Calculated properties

We ran r²SCAN+rVV10 on a shorted FeCAP made of (001)-oriented Pca21 Hf0.5Zr0.5O2 and (111)-oriented, nitrogen-terminated TiN electrodes (4 cation planes thick, ordered alloy, rock-salt TiN strained to fit the film, abrupt single-domain model, polarization counted from cubic fluorite, polarity named as it started, at the interface that the polarization points away from) (remark: not checked against measurements; the film didn't stay uniform, so its phase and any polarization are only the starting ones; an electrode reconstructed; the film reconstructed here) and found that its Zr(film)–Ti(electrode) contacts per unit interface area is 6.3 per nm², its minimum d(Zr–Ti) across the interface (film Zr, electrode Ti) is 3.31 Å and its average Zr–Ti contact length (Zr in the film, Ti in the electrode) is 3.69 Å. When a shorted capacitor of polar (Pca21) ZrO2 (001) between Ti-ended TiN(111) electrodes (8 cation planes thick, rock-salt TiN strained to fit the film, abrupt single-domain model, polarization counted from cubic fluorite, with 1/2 N added for each outermost cation at its top interface, polarized away from the top interface, at the interface that the polarization points away from) is calculated with r²SCAN+rVV10 (remark: not checked against measurements), the Zr(film)–Ti(electrode) contacts per unit interface area is 23.8 per nm², the minimum d(Zr–Ti) across the interface (film Zr, electrode Ti) is 2.94 Å and the average Zr–Ti contact length (Zr in the film, Ti in the electrode) is 3.42 Å.